formula	space group	case	functional	remark	smallest-magnitude principal value of the ¹¹⁵In hyperfine tensor [MHz]	intermediate-magnitude principal value of the ¹¹⁵In hyperfine tensor [MHz]	¹¹⁵In hyperfine A-tensor eigenvalue with the largest absolute value [MHz]
bixbyite In2O3	Ia-3, no. 206	Co-on-In substitution (CoIn), charge -1, spin 3/2, on the In site with 6 O at a mean 2.19 Å, about C2 symmetry, nucleus: In with 6 O at 2.15 to 2.24 Å, 3.32 Å from the atom with the most spin, mean of 2 alike	HSE06	rough, as it's sensitive to the k-mesh; the isotropic part lacks core polarization	-7.82	-8.67	-9.08